First-principles data

TiMnIr8 (P4/m) was studied in AM05 (remark: doubtful: it includes the strain energy of another functional's geometry), where its energy of mixing from MnIr4 and TiIr4 in the I4/m structure equals -10.01 meV/atom.